CsKPRb (F-43m) | diffusion Monte Carlo on cohesion (with LDA's fixed nodes) | DMC atomization energy per atom: 1.75 eV atom⁻¹